The (11-20) surface of MgAuP (No. 156) (4.1 Å film) was studied in r²SCAN (remark: doubtful: it includes the strain energy of another functional's geometry), where its surface energy equals 0.58 J/m2. The (001) surface of dibarium trisilicate (No. 14) (13.9 Å film) was studied in r2SCAN+D4 (remark: doubtful: it includes the strain energy of another functional's geometry), where its surface energy equals 1.22 J/m2. The (010) surface of BeCd2SeTe2 (No. 44) (8.5 Å film) was studied in HSE, where its surface energy equals 0.27 J/m2. Within MACE-MPA-0 (machine-learned potential), the (110) surface of TiNb3 (Fm-3m) (9.2 Å film) is found to have a surface energy of 1.88 J/m2.